DFT results

| formula | symmetry | theory | result |
|---|---|---|---|
| La4Ir3Ga | #25 | r2SCAN | maximum ρλ over the transport axes 40.0 ×10⁻¹⁶ Ω m² |
| CsKSnSe2S | #12 | r²SCAN+rVV10 shifted to the HSE06 gap | static refractive index n(0) 2.06; electronic part of the relative permittivity (εel) 4.25; refractive index n (λ = 589 nm) 2.17; long-wavelength refractive-index anisotropy 0.172; birefringence at 589 nm 0.209; Abbe number 12 |